{"formula": "trigonal MgZn5Te6", "sg": "P3m1", "case": "+1.6% biaxial strain in (10-10), no Poisson relaxation", "xc": "GGA-PBEsol", "lowest optical phonon frequency at Γ (imaginary shown as negative) [cm⁻¹]": 23.08}
{"formula": "monoclinic Sr4Pt", "sg": "P2/m", "case": "cell parameters taken from Ba4Pt", "xc": "r²SCAN", "lowest optical phonon frequency at Γ (imaginary shown as negative) [cm⁻¹]": 22.19}
{"formula": "KTaF6", "sg": "Fm-3m", "xc": "GGA-PBEsol", "lowest optical phonon frequency at Γ (imaginary shown as negative) [cm⁻¹]": 15.82, "average high-frequency dielectric constant": 1.742, "orientationally averaged refractive index in the long-wavelength limit": 1.320, "ne − no": 0.000}
{"formula": "cubic CrCu4In", "sg": "F-43m", "xc": "PET-OMat-S (machine-learned potential)", "lowest optical phonon frequency at Γ (imaginary shown as negative) [cm⁻¹]": 77.19}
{"formula": "orthorhombic Ba2CuO3", "sg": "Immm", "case": "(001) in-plane biaxial strain of -0.75%", "xc": "GGA-PBEsol", "lowest optical phonon frequency at Γ (imaginary shown as negative) [cm⁻¹]": 89.64}
{"formula": "BaZnGa2Al", "sg": "I-4m2", "case": "-2% uniaxial strain along [001]", "xc": "HSE06", "lowest optical phonon frequency at Γ (imaginary shown as negative) [cm⁻¹]": 75.22}
{"formula": "HfPt2Ga", "sg": "P63/mmc", "case": "-0.75% biaxial strain in the (11-20) plane", "xc": "HSE06", "lowest optical phonon frequency at Γ (imaginary shown as negative) [cm⁻¹]": 62.63}
{"formula": "monoclinic CaInO2Cl", "sg": "C2/m", "xc": "GGA-PBEsol", "lowest optical phonon frequency at Γ (imaginary shown as negative) [cm⁻¹]": 79.48}
{"formula": "trigonal Ca2CoO3", "sg": "P-3m1", "xc": "HSE06", "lowest optical phonon frequency at Γ (imaginary shown as negative) [cm⁻¹]": 145.6}
{"formula": "MoSSe", "sg": "P21/m", "xc": "r2SCAN+rVV10", "lowest optical phonon frequency at Γ (imaginary shown as negative) [cm⁻¹]": 131.7}
{"formula": "InSn2", "sg": "Fmmm", "xc": "GGA-PBEsol", "lowest optical phonon frequency at Γ (imaginary shown as negative) [cm⁻¹]": 58.02}
{"formula": "orthorhombic In4N2AsSb", "sg": "Pmm2", "xc": "GGA-PBEsol", "lowest optical phonon frequency at Γ (imaginary shown as negative) [cm⁻¹]": 43.24}
{"formula": "tetragonal Ti2WIn", "sg": "P4/mmm", "case": "+3% uniaxial deformation along [110], cell otherwise fixed", "xc": "GGA-PBEsol", "lowest optical phonon frequency at Γ (imaginary shown as negative) [cm⁻¹]": 111.1}
{"formula": "monoclinic Ca2Os2Ge2C", "sg": "C2/m", "xc": "PET-OMat-S (machine-learned potential)", "lowest optical phonon frequency at Γ (imaginary shown as negative) [cm⁻¹]": 99.13}
{"formula": "tetragonal BaAu5Zn", "sg": "I-4m2", "xc": "PET-OMat-S (machine-learned potential)", "lowest optical phonon frequency at Γ (imaginary shown as negative) [cm⁻¹]": 10.24}
{"formula": "tetragonal CdZnSi2As4", "sg": "I-4", "case": "(100) in-plane biaxial strain of +2%", "xc": "PBE0", "lowest optical phonon frequency at Γ (imaginary shown as negative) [cm⁻¹]": 65.92}
{"formula": "Ta2Ni", "sg": "I4/mmm", "xc": "HSE12s", "lowest optical phonon frequency at Γ (imaginary shown as negative) [cm⁻¹]": 97.87}
{"formula": "HfZrTiS6", "sg": "P3m1", "case": "+1.5% uniaxial strain along [11-20], other dimensions held", "xc": "r2SCAN+D3(BJ)", "lowest optical phonon frequency at Γ (imaginary shown as negative) [cm⁻¹]": 18.55}
{"formula": "rhombohedral PbSnSe2", "sg": "R3m", "xc": "LDA", "lowest optical phonon frequency at Γ (imaginary shown as negative) [cm⁻¹]": 52.47}
{"formula": "tetragonal Ba2Ag", "sg": "I4/mmm", "xc": "GGA-PBEsol", "lowest optical phonon frequency at Γ (imaginary shown as negative) [cm⁻¹]": 54.84, "phonon-limited in-plane resistivity ρab at 300 K [μΩ·cm]": 36.49, "phonon resistivity ρph parallel to c at T = 300 K [μΩ·cm]": 44.76, "electron-phonon coupling constant λ": 0.359, "electron mean free path λ (300 K) [nm]": 5.301}
{"formula": "tetragonal B7N4As3", "sg": "I-4m2", "xc": "PET-OMat-S (machine-learned potential)", "lowest optical phonon frequency at Γ (imaginary shown as negative) [cm⁻¹]": 115.5, "average lattice thermal conductivity at 300 K [W/m·K]": 34.17, "phonon thermal conductivity κph in the plane normal to c at 300 K [W/m·K]": 44.78, "directionally averaged lattice thermal conductivity at 300 K without isotope scattering [W/m·K]": 34.88}
{"formula": "Sc2SiTe", "sg": "R-3m", "case": "+2% biaxial strain in the (10-10) plane, other dimensions held", "xc": "r²SCAN", "lowest optical phonon frequency at Γ (imaginary shown as negative) [cm⁻¹]": 116.7}
{"formula": "tetragonal MgTi2Rh", "sg": "P4mm", "case": "under an applied pressure of 6 GPa", "xc": "GGA-PBEsol", "lowest optical phonon frequency at Γ (imaginary shown as negative) [cm⁻¹]": 170.8}
{"formula": "tetragonal MgLaY", "sg": "I4mm", "case": "under +1.12% shear between [110] and [001]", "xc": "GGA-PBEsol", "lowest optical phonon frequency at Γ (imaginary shown as negative) [cm⁻¹]": 60.81}
{"formula": "tetragonal Mg2YSi2", "sg": "P4/mmm", "case": "(001) in-plane biaxial strain of -1.6%", "xc": "GGA-PBEsol", "lowest optical phonon frequency at Γ (imaginary shown as negative) [cm⁻¹]": 156.5}
{"formula": "tetragonal TiRhCu", "sg": "I4mm", "xc": "MACE-MPA-0 (machine-learned potential)", "lowest optical phonon frequency at Γ (imaginary shown as negative) [cm⁻¹]": 146.5}
{"formula": "tetragonal MgHgZn2Se4", "sg": "P-4m2", "xc": "PET-OMAD-S+D3(BJ) (machine-learned potential)", "lowest optical phonon frequency at Γ (imaginary shown as negative) [cm⁻¹]": 27.56}
{"formula": "ferroelectric orthorhombic ZrO2", "case": "under +3.6% shear between [001] and [010]", "measured": "unstrained ZrO2 (phase not stated): electronic permittivity = 4.8 (refractive index squared), refractive index = 2.2 (average index)", "xc": "r²SCAN", "lowest optical phonon frequency at Γ (imaginary shown as negative) [cm⁻¹]": 115.6, "average high-frequency dielectric constant": 5.041, "orientationally averaged refractive index in the long-wavelength limit": 2.245}
{"formula": "half-Heusler TiPtGe", "case": "+1.6% biaxial strain in (001), no Poisson relaxation", "xc": "GGA-PBEsol", "lowest optical phonon frequency at Γ (imaginary shown as negative) [cm⁻¹]": 186.2}
{"formula": "tetragonal HfPt4", "sg": "I4/m", "case": "cell parameters taken from VPt4", "xc": "r²SCAN", "lowest optical phonon frequency at Γ (imaginary shown as negative) [cm⁻¹]": 120.2}
{"formula": "tetragonal LuP2O4Cl", "sg": "P4/mmm", "xc": "GGA-PBEsol", "lowest optical phonon frequency at Γ (imaginary shown as negative) [cm⁻¹]": -428.0}
{"formula": "trigonal ZrP2O6F2", "sg": "P-3m1", "xc": "rVV10", "lowest optical phonon frequency at Γ (imaginary shown as negative) [cm⁻¹]": 23.71}